Simulation summary

Task: estimate the PBE result for Ni5Pt3Si8 (No. 6).
Answer: formation enthalpy -0.6 eV per atom